Computed values

When a (001) slab of orthorhombic Fe₂Ni₃ intermetallic (Immm, No. 71) (slab thickness = 19.0 Å) is calculated with LDA, the net magnetic moment is 1.45 μB per atom.
When monoclinic tungsten chromium silicide WCrSi₄ (C2/m, No. 12) is calculated with LDA, the calculated band gap is 0.00 eV.
When a two-dimensional crystal of trigonal HfSSe (P-3m1, No. 164) (2 monolayers) is calculated with PBE+D3(BJ), the electron affinity is 5.05 eV.
We ran PBE on the fcc Pd (111) surface (slab thickness = 9.0 Å) and found that its density of states within about 0.2 eV of the Fermi level is 2.183 states/eV per atom.
When monoclinic ordered RuGe₀.₅Si₀.₅ (P2₁, No. 4) is calculated with PBE, the formation energy is -0.43 eV per atom.
When a sheet of 2H-WTe2 (P63/mmc) (3 layers) is calculated with B3LYP, the electron affinity is 3.27 eV.
We ran PBEsol on orthorhombic CsBC₇ (Amm2, No. 38) and found that its lattice constant a is 5.937 Å, its lattice constant b is 5.054 Å and its lattice constant c is 8.756 Å.
When an As_Te center (site 5 of 6) in trigonal ordered Mg₀.₅Zn₀.₅Te (P3m1, No. 156) (with 16.7% arsenic) is calculated with PBEsol (remark: doubtful), the net spin moment of the cell is 0.183 μB and the largest spin moment on one atom is 0.070 μB.
When monoclinic GeSb₂Te₄ (C2/m, No. 12) is calculated with r2SCAN, the volume is 29.9 Å³ per atom.
We ran PBE on orthorhombic NbMo₅ intermetallic (Cmmm, No. 65) and found that its density of states within about 0.2 eV of the Fermi level is 0.523 states/eV per atom.
When a neutral Ti vacancy (site 1 of 3) in WTi7N8 (P-3m1) (32-atom cell, from the pure elements) is calculated with r2SCAN, the formation energy is 2.82 eV.
When a two-dimensional crystal of trigonal ordered Hf₀.₂₅Zr₀.₇₅Se₂ (P-3m1, No. 164) (number of layers: 1) is calculated with PET-OMAD-S+D3(BJ) (machine-learned potential), the cleavage energy is 0.74 J/m².
When the L12 AgAu₃ (111) surface (Pm-3m, No. 221) (slab thickness = 7.0 Å) is calculated with r2SCAN, the work function is 5.05 eV.
We ran PBE on a neutral Hᵢ center in rhombohedral ordered LiTa₀.₅Nb₀.₅O₃ (R3, No. 146) (periodic cell with 40 atoms) and found that its net spin moment of the cell is 1 μB and its largest spin moment on one atom is 0.269 μB.
We ran r2SCAN on the hexagonal close-packed Ni (10-10) surface (slab thickness = 16.9 Å) and found that its work function is 4.77 eV. Experimentally, Ni (phase not stated) has a work function of 5.22 eV (one particular crystal face).
When orthorhombic ordered Hf₀.₂₅Zr₀.₇₅N (Pmmm, No. 47) is calculated with r2SCAN, the lattice constant a is 3.227 Å, the lattice constant b is 4.569 Å and the lattice constant c is 6.472 Å.
We ran PBE+D3(BJ) on a two-dimensional crystal of monoclinic NbW₂S₄Se₂ (Cm, No. 8) (number of layers: 1) (remark: doubtful) and found that its density of states at the Fermi level is 0.485 states/eV per atom.
We ran r2SCAN on the (110) surface of Ba2S3 (I41md) (6.2 Å film) and found that its mean distance to the nearest neighbour is 2.659 Å, its distance between the film's outermost nuclei is 5.161 Å and its shortest distance between two atoms is 2.094 Å.
When monoclinic tungsten vanadium oxide W₃VO₈ (Cm, No. 8) is calculated with PBEsol, the formation energy is -1.96 eV per atom.
When the hexagonal LiBC (11-20) surface (P6₃/mmc, No. 194) (slab thickness = 4.1 Å) is calculated with PBEsol, the ionization potential is 3.74 eV.
We ran optB88-vdW on a neutral V_S center (next to 5 Pb and 1 Sn) in orthorhombic tin lead sulfide SnPb₃S₄ (Cmmm, No. 65) (vs. pure elements, 32 atoms/cell) and found that its formation energy is 2.43 eV.
When the tetragonal potassium platinum hydride K₂PtH₄ (100) surface (I4/mmm, No. 139) (slab thickness = 5.7 Å) is calculated with PBE (remark: doubtful: it includes the strain energy of another functional's geometry), the surface energy is 0.25 J/m².
We ran HSE06@PBE on the (11-20) surface of GaBNP (R3m) (8.0 Å film) and found that its calculated smallest direct gap is 1.698 eV.
We ran r2SCAN+D3(BJ) on a sheet of Bi3SbTe6 (Pm) (2 layers) (remark: doubtful) and found that its ionization potential is 5.13 eV.
When a Sb_Sn center (site 4 of 4) in trigonal ordered SnS₁.₅Se₀.₅ (P3m1, No. 156) (site fraction 1/12) is calculated with PBE+D3(BJ), the lattice constant a is 3.713 Å, the lattice constant c is 23.44 Å, the mean distance from the doped site to its 6 nearest neighbours is 2.644 Å and the change in volume per atom is -0.011 %.
We ran PBE on a two-dimensional crystal of Hf₆Te₅SeS₆ and found that its calculated band gap is 0.27 eV.
When a Mg_Cd center in wurtzite CdSe (P6₃mc, No. 186) (site fraction 1/18) is calculated with PBE, the lattice constant a is 4.367 Å, the lattice constant c is 7.128 Å, the mean distance from the doped site to its 4 nearest neighbours is 2.609 Å and the change in volume per atom is -0.529 %.
We ran rev-vdW-DF2 on hexagonal tantalum tungsten telluride TaWTe₄ (P-6m2, No. 187) (remark: doubtful) and found that its density of states within about 0.4 eV of the Fermi level is 0.441 states/eV per atom.
When the (110) surface of CsCl-type CsI (Pm-3m) (15.9 Å film) is calculated with PBEsol, the electron affinity is 1.49 eV. Measurements on CsI (Pm-3m) find an electron affinity of 0.1 eV.
We ran PBEsol on a neutral N vacancy (site 1 of 4) in GeSi2N4 (P21/m) (28-atom cell) (remark: doubtful) and found that its net spin moment of the cell is 0.291 μB and its largest spin moment on one atom is 0.069 μB.
We ran PBE+D3(BJ) on a two-dimensional crystal of Sb₃Ga₃Se₆TeS₂ (remark: doubtful) and found that its ionization potential is 4.91 eV.
When the (0001) surface of VAlBi (P3112) (4.8 Å film) is calculated with PBE, the surface energy is 0.47 J/m².